| formula | symmetry | system | functional | remark | result | expt. |
|---|---|---|---|---|---|---|
| MgYAl4 | P-3m1 | - | HSEsol | - | electronic density of states near the Fermi level (within about 0.4 eV) 0.388 states/eV per atom | - |
| CaHf2Ir2 | I4/mmm | (100) surface, 6.6 Å film | r2SCAN+SOC | - | electronic density of states near the Fermi level (within about 0.2 eV) 0.741 states/eV per atom | - |
| tetragonal spinel GeCu2O4 | - | P_O, sublattice concentration 1/16 | DFT-HSE06 | doubtful: it includes the strain energy of another functional's geometry | substitution energy E_sub 5.0 eV | - |
| LaY4P5 | Immm | (100) surface plane, t_film = 8.0 Å | DFT (LDA) | - | computed band gap E_g 0.0 eV | - |
| Zr2Ti3RuN6 | C2/m | (010) surface plane, t_film = 13.8 Å | r2SCAN+D3(BJ) | - | electronic density of states near the Fermi level (within about 0.2 eV) 0.599 states/eV per atom | - |
| RuSe2 | C2/m | - | SevenNet-0 (machine-learned potential) | doubtful: it includes the strain energy of another functional's geometry | heat of formation -0.3 eV/atom | RuSe2 (Pa-3): formation enthalpy = -175.3 kJ/mol (298 K) |
| GaAl2BAs4 | Pmm2 | Si_Ga, sublattice concentration 1/4 | DFT-r2SCAN | - | computed widest DOS gap near the Fermi level E_F 0.848 eV; computed gap between the highest occupied and lowest unoccupied levels 0.000 eV | - |
| Cs2TeI4 | I4/mmm | - | DFT-HSE06 | - | computed lowest direct band-gap energy E_dir 2.521 eV; harmonic mean of the directional hole effective masses 4.829 mₑ | - |
| Ni5B3 | Fmmm | Pt_Ni (4-fold site), sublattice concentration 1/20 | DFT-HSE06 | - | electronic density of states near the Fermi level (within about 0.4 eV) 0.315 states/eV per atom | - |
| Ti5Pt4NiGe5 | Cm | neutral Ti vacancy (site 1 of 5), 45-atom cell | DFT-HSE06 | doubtful: the run may have ended in a false, metastable or unconverged electronic or spin state | computed widest DOS gap near the Fermi level E_F 0.454 eV; total spin magnetic moment of the cell 0.500 Bohr magnetons; highest spin magnetic moment among all atomic sites 0.534 Bohr magnetons | - |
| ordered CdS0.5Se0.125Te0.375 | P1 | neutral Vac_S (site 1 of 4), 32-atom supercell | DFT-PBEsol | - | computed widest DOS gap near the Fermi level E_F 0.456 eV; computed gap between the highest occupied and lowest unoccupied levels 0.456 eV | - |
| Hf5NbRu6 | Immm | (001) surface, 20.3 Å film | DFT-PBEsol | - | electronic density of states near the Fermi level (within about 0.2 eV) 0.446 states/eV per atom | - |
| RhAu2Zn3 | P4/mmm | - | PET-OMAD-S (machine-learned potential) | - | elastic constant C44 60.29 GPa; ν_VRH 0.385; polycrystalline P-wave velocity 3.824 km s⁻¹; v_t (polycrystal) 1.657 km s⁻¹; elastic Debye temperature θ_D 228.4 K | - |
| Ni3Au2CuSn6 | P-3m1 | (10-10) surface plane, t_film = 10.6 Å | SG4 | - | computed band gap E_g 0.0 eV | - |
| Zr4SnS8 | R-3m | neutral S_i, 26-atom supercell | DFT (LDA) | - | electronic density of states near the Fermi level (within about 0.4 eV) 0.392 states/eV per atom | - |
| TiTa4Mn5 | P4/mmm | - | PET-OMat-S (machine-learned potential) | - | heat of formation -0.3 eV/atom | - |
| CuAs2Se | P3m1 | sheet, thickness of 2 layers | rVV10 | - | electronic density of states near the Fermi level (within about 0.2 eV) 0.497 states/eV per atom | - |
| Hf5Mn4Ga | P4/mmm | (110) surface plane, t_film = 8.9 Å | DFT-r2SCAN | - | net magnetization 1.0 Bohr magnetons per atom | - |
| Ti3Ni2Si3 | Cmcm | - | DFT-r2SCAN | - | length of lattice vector a 3.695 Å; lattice constant b 9.551 Å; unit-cell parameter c 12.27 Å | - |
| AgCuIn2Se2Te2 | C2 | neutral Se_i, relative to the pure elements, supercell of 32 atoms | r2SCAN+SOC | doubtful: it includes the strain energy of another functional's geometry | defect formation energy 1.2 eV | - |
| InGa2Te3 | - | sheet | HSE03 | - | CBM depth below vacuum 3.3 eV | - |
| rhombohedral Sb2Te3 | R-3m | Hg substituting for Sb, 1 in 14 | DFT-r2SCAN | doubtful: it includes the strain energy of another functional's geometry | substitution energy E_sub 0.3 eV | - |
| D019 Co3Pt | - | (0001) surface plane, t_film = 4.1 Å | PBEsol+DMFT | - | long-time d-shell moment in the paramagnet (maximum over sites) 1.394 Bohr magnetons; largest instantaneous d-shell magnetic moment 1.834 Bohr magnetons; effective mass enhancement 3.533 | - |
| Sc2ZnAl2 | P4/mbm | (100) surface plane, t_film = 6.5 Å | HSE12s | doubtful: it includes the strain energy of another functional's geometry | surface formation energy 1.6 J/m² | - |